First-principles data

Ag₂HgSiS₃Se (space group #8) by GW (G₀W₀@PBE) -> calculated direct band gap 1.115 eV
PdPt₂SbTe (space group #11) by PET-OMat-S (machine-learned potential) -> lowest optical phonon frequency at Γ (imaginary shown as negative) 45.05 cm⁻¹
VSSe (space group Cm), spins ferromagnetic by rev-vdW-DF2 -> net spin moment 0.25 μB/atom
CBrN (space group Imm2) by EV93 -> average high-frequency dielectric constant 2.347, direction-averaged n(0) 1.532